Rh self-diffusion along the Σ7 (321)[-111] symmetric tilt grain boundary in fcc Rh | DFT-PBEsol (remark: the same calculation in r2SCAN missed its lab check) | rhodium vacancy migration barrier in the [$\bar{1}$11] direction 0.57 eV | rhodium vacancy migration barrier in the [1$\bar{4}$5] direction 0.91 eV | rhodium self-interstitial migration barrier, [$\bar{1}$11] direction 0.90 eV | rhodium self-interstitial migration barrier, [1$\bar{4}$5] direction 1.24 eV
Rh self-diffusion along the coherent interface of Rh(111) with Ru(0001), matched at 1:1 surface cells, rotated by 0°, Ru strained by -0.6% and -0.6% | DFT-PBEsol (remark: the same calculation in r2SCAN missed its lab check; an idealized interface) | rhodium vacancy migration barrier in the [$\bar{1}$01] direction 1.98 eV | rhodium vacancy migration barrier in the [1$\bar{2}$1] direction 1.98 eV | rhodium self-interstitial migration barrier, [$\bar{1}$01] direction 0.11 eV | rhodium self-interstitial migration barrier, [1$\bar{2}$1] direction 0.11 eV